formula; symmetry; functional; result
tetragonal Mg5RhPd4; P4/mmm, tetragonal; r2SCAN; "abs. cross section per particle volume (small sphere in water, 400–700 nm) 27 μm²/μm³; abs. cross section per particle volume (small sphere in water, 700–1350 nm) 4.1 μm²/μm³"
monoclinic RbGeBrF2; P2_1/m, monoclinic; r2SCAN+rVV10 shifted to the HSE06 gap; "direct absorption edge (α = 1 μm⁻¹) 4.75 eV; calculated absorption onset energy minus bandgap 0.05 eV; direct absorption edge (α = 10 μm⁻¹) 4.78 eV; absorption coefficient at 589 nm from direct transitions 0.00 per μm; limiting efficiency of a 0.5-micrometre-thick solar cell based on the direct absorption spectrum 0.0 %"
tetragonal NaLi2NpO4; I-4m2, tetragonal; r2SCAN+U; calculated energy gap 2.02 eV
NaGaUCl6; P-31c; r2SCAN+U; "average Na Bader charge 0.89 e; average Ga Bader charge 0.81 e; average U Bader charge 2.44 e; average Cl Bader charge -0.69 e"
Fr2Mg2Te3; C2/m; r2SCAN+rVV10; ΔE(VB1–VB2) 0.38 eV
cubic Sc2CoPd; Fm-3m, cubic; r2SCAN; "scandium 3d occupation number per atom 1.9; mean energy of the filled scandium 3d states measured from the Fermi level -2.17 eV; cobalt 3d occupation number per atom 7.8; mean energy of the filled cobalt 3d states measured from the Fermi level -2.13 eV; palladium 4d occupation number per atom 9.2; mean energy of the filled palladium 4d states measured from the Fermi level -4.00 eV"
BaSnF4; P4/nmm; r2SCAN+rVV10; electron band mass 0.66 mₑ
monoclinic Y3Ga4Si2; C2/m, monoclinic; r2SCAN; calculated energy gap 0.00 eV